Calculated properties

When wurtzite ZnS (space group P63mc) (+1.6% biaxial strain in the (0001) plane) is calculated with DFT (PBEsol), the strain perpendicular to the (0001) plane is -0.977 %.
We ran DFT (PBEsol) on ScInN2 (space group P3m1) (-2% biaxial strain in the (0001) plane) and found that its strain perpendicular to the (0001) plane is 2.456 %.
When GeSi3 (space group P3m1) (-2% biaxial strain in the (0001) plane) is calculated with DFT (r2SCAN), the strain perpendicular to the (0001) plane is 0.627 %.
We ran PBE+D3(BJ) on GaBP2 (space group R3m, rhombohedral) (biaxially strained by +3% in the (0001) plane) and found that its strain perpendicular to the (0001) plane is -0.953 %.